formula; space group; theory; result
SnCa3; Pm-3m; r2SCAN meta-GGA; "ρ_calc 3.175 g/cc; mean NN distance 3.535 angstrom; cell length a 5.000 angstrom; average of the 12 shortest interatomic distances from the Sn site 3.535 angstrom"
GaIrHfMg; F-43m; r2SCAN meta-GGA; "ρ_calc 11.56 g/cc; mean NN distance 2.788 angstrom; cell length a 6.439 angstrom; average of the 8 shortest interatomic distances from the Ir site 2.788 angstrom"
Mo4RuNb; Cmmm; WC+SOC; density of states within about 0.2 eV of the Fermi energy 0.895 states/eV per atom
Cu2Ge4Sb5As; Cm; GGA-PBEsol; volume per atom 26.4 A^3/atom